compound & space group & case & theory & density of states within about 0.4 eV of the Fermi energy [states/eV per atom] \\
\hline
GaIn6 & C2/m & indium-site magnesium (Mg_In) (next to 2 Ga and 10 In), 1 in 24 & DFT (PBEsol) & 0.399 \\
TiCoNiCu & F-43m & - & r2SCAN+rVV10 & 0.537 \\
Mo3B2 & P4/mbm & - & DFT (LDA) & 0.511 \\
CsCl-type InRh & - & rhodium-site nickel (Ni_Rh), 12.5% Ni & DFT (r2SCAN) & 0.508 \\